Q: What does r²SCAN+rVV10 give for a surface O atom (bonded to Si, and to Sb of the adsorbate; 0.3 Å below the adsorbate-free surface's top heavy atom) beside the adsorbed product of the step O-SbCl2* + Te(SiMe3)2 → O-SbCl(Te(SiMe3))* + SiMe3Cl (earlier: SbCl3 binds at O-H and loses Cl as HCl) on (101) surface of α-cristobalite SiO₂ with a single-silanol density of 4.9 nm⁻² (adsorption density 0.61 nm⁻²) (remark: the product may have lower forms)?
A: The interatomic distance between bonded O and Si atoms is 1.60 Å and the distance from surface O to the bonded Sb atom of the adsorbate is 1.95 Å.

Task: estimate the r²SCAN on HSE06 geometries result for a Pt dopant on an Al site (PtAl) in wurtzite AlN (charge -1, spin 1, about Cs symmetry, nucleus: N with 3 Al at 1.82 to 1.85 Å and 1 Pt at 2.17 Å, 2.17 Å from the atom with the most spin, mean of 2 alike).
Answer: e²Qq/h (¹⁴N) 2.17 MHz and site spin magnetisation (Voronoi-cell integration) 0.183 electrons

Task: estimate the rev-vdW-DF2 result for a substitutional W impurity at a lattice site 4.4 Å beneath the (10-11) surface of Ru.
Answer: height h of W above the top atoms of the bare surface -4.36 Å, W displacement from the ideal lattice site 0.02 Å, distance from the tungsten atom to its nearest ruthenium neighbor 2.65 Å, W Bader charge 0.81 e and max. host atom displacement 0.03 Å

Q: What does rev-vdW-DF2 with HSE06 band edges give for the Cu interstitial (Cuᵢ) in GaAl₃P₄ (P-43m) (ordered structure, atoms exchanged with the bulk elements) (remark: a lower state may be missing; not checked against measurements)?
A: The formation energy with the Fermi level at midgap is 1.17 eV and the most stable charge state with the Fermi level at midgap is 1 e.